| Compound | Method | Remark | Result |
|---|---|---|---|
| the reaction SiFI2* → SiFI* + I* on Ni/Si-terminated NiSi(111) | harmonic transition-state theory on optB88-vdW//rev-vdW-DF2 | the same calculation in rev-vdW-DF2 missed its lab check on barriers | log10 of the forward rate constant in s⁻¹ (200 °C) 11.8; log10 of the forward rate constant in s⁻¹ (300 °C) 12.0; log10 of the forward rate constant in s⁻¹ (400 °C) 12.1 |
| CCHCHCHCCHCHC(a) → CCHCHCHC(a) + CHCHC(a) on the rhodium (111) surface | harmonic transition-state theory on RPBE//rev-vdW-DF2 | - | log10 of the forward rate constant in s⁻¹ (200 °C) 1.3; log10 of the forward rate constant in s⁻¹ (300 °C) 3.5; log10 of the forward rate constant in s⁻¹ (400 °C) 5.1; log10 of the backward rate constant in s⁻¹ (300 °C, per site at unit coverages) 2.7 |
| BOH* → OH* + B* on Mo(111) | harmonic transition-state theory on rev-vdW-DF2 | this method missed its lab check on barriers | log10 of the forward rate constant in s⁻¹ (200 °C) 6.6; log10 of the forward rate constant in s⁻¹ (300 °C) 7.8; log10 of the forward rate constant in s⁻¹ (400 °C) 8.6; log10 of the backward rate constant in s⁻¹ (300 °C, per site at unit coverages) 6.6 |
| elementary step *ZnCl + *H → *Zn + *HCl over Ir(111) | harmonic transition-state theory on optB88-vdW//rev-vdW-DF2 | the same calculation in rev-vdW-DF2 missed its lab check on barriers; no saddle was found on the path | log10 of the forward rate constant in s⁻¹ (200 °C, per site at unit coverages) -1.2; log10 of the forward rate constant in s⁻¹ (300 °C, per site at unit coverages) 1.5; log10 of the forward rate constant in s⁻¹ (400 °C, per site at unit coverages) 3.4; log10 of the backward rate constant in s⁻¹ (300 °C, per site at unit coverages) 13.1 |
| CH3C(O)O + O → CH2C(O)O + OH reaction with all species adsorbed on Ru(10-11) | harmonic transition-state theory on optB88-vdW//rev-vdW-DF2 | the same calculation in rev-vdW-DF2 missed its lab check on barriers | log10 of the forward rate constant in s⁻¹ (200 °C, per site at unit coverages) -2.7; log10 of the forward rate constant in s⁻¹ (300 °C, per site at unit coverages) -0.2; log10 of the forward rate constant in s⁻¹ (400 °C, per site at unit coverages) 1.5; log10 of the backward rate constant in s⁻¹ (300 °C, per site at unit coverages) 5.5 |
| the reaction cyclo[CH(SiI3)CHCHCHCH]* → cyclo[CH(SiI2)CHCHCHCH]* + I* on Si-terminated NbSi2(10-12) | harmonic transition-state theory on optB88-vdW//rev-vdW-DF2 | the same calculation in rev-vdW-DF2 missed its lab check on barriers; the surface itself rearranges; the barrier may be too low, as DFT didn't follow the whole path | log10 of the forward rate constant in s⁻¹ (200 °C) 8.6; log10 of the forward rate constant in s⁻¹ (300 °C) 9.4; log10 of the forward rate constant in s⁻¹ (400 °C) 10.0; log10 of the reaction probability per collision from the gas (300 °C) 0.0 |
| the reaction NH* → H* + N* on Si-terminated hexagonal MoSi2(10-11) | harmonic transition-state theory on optB88-vdW//rev-vdW-DF2 | the same calculation in rev-vdW-DF2 missed its lab check on barriers | log10 of the forward rate constant in s⁻¹ (200 °C) -0.2; log10 of the forward rate constant in s⁻¹ (300 °C) 2.2; log10 of the forward rate constant in s⁻¹ (400 °C) 3.8; log10 of the backward rate constant in s⁻¹ (300 °C, per site at unit coverages) 5.6 |
| decomposition of surface-bound SiCl2CH2CHCH2 to surface-bound CH2CHCH2 and SiCl2 on silicon-terminated CoSi2(111) | harmonic transition-state theory on optB88-vdW//rev-vdW-DF2 | the same calculation in rev-vdW-DF2 missed its lab check on barriers | log10 of the forward rate constant in s⁻¹ (200 °C) 9.0; log10 of the forward rate constant in s⁻¹ (300 °C) 9.9; log10 of the forward rate constant in s⁻¹ (400 °C) 10.5; log10 of the backward rate constant in s⁻¹ (300 °C, per site at unit coverages) 11.2 |
| elementary step cyclo[CH(SiH2)CHCHCHCH]* → C5H5* + SiH2* on C49-TiSi2(021) (Si termination, cell axes a < c < b) | harmonic transition-state theory on optB88-vdW//rev-vdW-DF2 | the same calculation in rev-vdW-DF2 missed its lab check on barriers | log10 of the forward rate constant in s⁻¹ (200 °C) 8.3; log10 of the forward rate constant in s⁻¹ (300 °C) 9.5; log10 of the forward rate constant in s⁻¹ (400 °C) 10.4; log10 of the backward rate constant in s⁻¹ (300 °C, per site at unit coverages) 7.4 |
| surface reaction ScI3(ads) + H(ads) → ScI2(ads) + HI(ads) on Al/Sc-terminated Al3Sc(111) | harmonic transition-state theory on r2SCAN+rVV10//rev-vdW-DF2 | the same calculation in rev-vdW-DF2 missed its lab check on barriers; no saddle, and the path may rise further | log10 of the forward rate constant in s⁻¹ (200 °C, per site at unit coverages) -14.0; log10 of the forward rate constant in s⁻¹ (300 °C, per site at unit coverages) -9.0; log10 of the forward rate constant in s⁻¹ (400 °C, per site at unit coverages) -5.5 |
| the reaction Al(EtCp)(CH3)* → Al(CH3)* + (EtCp)* on Al/Co-terminated CoAl(110) | harmonic transition-state theory on optB88-vdW//rev-vdW-DF2 | the same calculation in rev-vdW-DF2 missed its lab check on barriers | log10 of the forward rate constant in s⁻¹ (200 °C) 8.3; log10 of the forward rate constant in s⁻¹ (300 °C) 9.2; log10 of the forward rate constant in s⁻¹ (400 °C) 9.8; log10 of the backward rate constant in s⁻¹ (300 °C, per site at unit coverages) 7.2 |
| elementary step cyclo[CH(O)CH2CHCHCHCH2CH2CH]* → cyclo[CH2CH2CHCHCH2CHCHCH]* + O* on the Cu(111) surface | harmonic transition-state theory on RPBE//rev-vdW-DF2 | - | log10 of the forward rate constant in s⁻¹ (200 °C) 4.8; log10 of the forward rate constant in s⁻¹ (300 °C) 6.3; log10 of the forward rate constant in s⁻¹ (400 °C) 7.4; log10 of the backward rate constant in s⁻¹ (300 °C, per site at unit coverages) -0.6 |